First-principles data

## Fe₃Co₄ in I4/mmm, tetragonal
phonons alone in PBEsol, with the spins held in order, at 300 K results
phonon-limited resistivity at 300 K: 2.38 μΩ cm
phonon-limited mean free path of electrons at 300 K: 63.2 nm

## Co₃Be₁₇Al₄ in P4̄3m, cubic, spin-orbit: if heavy
phonons alone in r²SCAN, at 300 K results
phonon-limited resistivity at 300 K: 32.59 μΩ cm
mean free path of electrons at 300 K in r2SCAN, with any correction for spin-orbit coupling: 5.4 nm

## FePd3 in P63/mmc
phonons alone in PBEsol, with the spins held in order, at 300 K results
phonon-limited resistivity at 300 K: 4.63 μΩ cm
phonon-limited mean free path of electrons at 300 K: 48.6 nm

## Al₂B₃ in R3̄m, rhombohedral, spin-orbit: if heavy
phonons alone in r²SCAN, at 300 K results
phonon-limited resistivity at 300 K: 5.88 μΩ cm
mean free path of electrons at 300 K in r2SCAN, with any correction for spin-orbit coupling: 18.4 nm

## Fe₇Ni₈Ga in I4/mmm, tetragonal
phonons alone in PBEsol, with the spins held in order, at 300 K results
phonon-limited resistivity at 300 K: 4.01 μΩ cm
phonon-limited mean free path of electrons at 300 K: 38.5 nm

## LiCoPd₂Be₁₄ in P3m1, trigonal, spin-orbit: if heavy
phonons alone in r²SCAN, at 300 K results
phonon-limited resistivity at 300 K: 17.54 μΩ cm
mean free path of electrons at 300 K in r2SCAN, with any correction for spin-orbit coupling: 10.0 nm

## Ti2TlC in P63/mmc, spin-orbit: if heavy
the Boltzmann equation for a metal (on r²SCAN's electron-phonon coupling, with PBEsol's spin-orbit correction) results
phonon-limited resistivity at 300 K: 13.53 μΩ cm
phonon-limited resistivity at 300 K along the best direction in r2SCAN, with any correction for spin-orbit coupling: 9.80 μΩ cm
ratio of the highest to the lowest resistivity by direction in r2SCAN, with any correction for spin-orbit coupling: 5.77
mean free path of electrons at 300 K in r2SCAN, with any correction for spin-orbit coupling: 16.7 nm
Drude lifetime of the electrons at 300 K in r2SCAN, with any correction for spin-orbit coupling: 30.2 fs
resistivity at 300 K of a square wire 8 nm wide in r2SCAN, with any correction for spin-orbit coupling: 21.3 μΩ cm

## Sc₃CS₂ in P3̄m1, trigonal, spin-orbit: if heavy
phonons alone in r²SCAN, at 300 K results
phonon-limited resistivity at 300 K: 22.35 μΩ cm
mean free path of electrons at 300 K in r2SCAN, with any correction for spin-orbit coupling: 8.1 nm

## Fe₄Ni₃Cu in I4/mmm, tetragonal
phonons alone in PBEsol, with the spins held in order, at 300 K results
phonon-limited resistivity at 300 K: 3.26 μΩ cm
phonon-limited mean free path of electrons at 300 K: 43.5 nm

## CaAg₂Si₂ in I4/mmm, tetragonal, spin-orbit: if heavy
phonons alone in r²SCAN, at 300 K results
phonon-limited resistivity at 300 K: 9.00 μΩ cm
mean free path of electrons at 300 K in r2SCAN, with any correction for spin-orbit coupling: 17.1 nm

## Mn2FeAg2 in P4/nmm
phonons alone in PBEsol, with the spins held in order, at 300 K results
remark: relaxed again to a c axis 10% shorter than its try's
phonon-limited resistivity at 300 K: 81.88 μΩ cm
phonon-limited mean free path of electrons at 300 K: 3.3 nm

## Sc3AlO in Pm-3m, spin-orbit: if heavy
phonons alone in r²SCAN, at 300 K results
phonon-limited resistivity at 300 K: 31.47 μΩ cm
mean free path of electrons at 300 K in r2SCAN, with any correction for spin-orbit coupling: 4.6 nm

## MnBi in P6₃/mmc, hexagonal
phonons alone in PBEsol, with the spins held in order, at 300 K results
remark: relaxed again to a c axis 7% shorter than its try's
phonon-limited resistivity at 300 K: 36.70 μΩ cm
phonon-limited mean free path of electrons at 300 K: 4.3 nm
experimental value: MnBi (low-temperature phase, NiAs type, P63/mmc): resistivity = 55 μΩ cm (single crystal, 298 K)

## Ba₂PdCu in P6₃/mmc, hexagonal, spin-orbit: if heavy
phonons alone in r²SCAN, at 300 K results
phonon-limited resistivity at 300 K: 30.37 μΩ cm
mean free path of electrons at 300 K in r2SCAN, with any correction for spin-orbit coupling: 7.1 nm

## Ru₄Si₃ in I4/mmm, tetragonal, spin-orbit: if heavy
phonons alone in r²SCAN, at 300 K results
phonon-limited resistivity at 300 K: 22.42 μΩ cm
mean free path of electrons at 300 K in r2SCAN, with any correction for spin-orbit coupling: 7.7 nm

## LiCu2O3 in Pmmn, spin-orbit: if heavy
phonons alone in r²SCAN, at 300 K results
phonon-limited resistivity at 300 K: 16.60 μΩ cm
mean free path of electrons at 300 K in r2SCAN, with any correction for spin-orbit coupling: 8.8 nm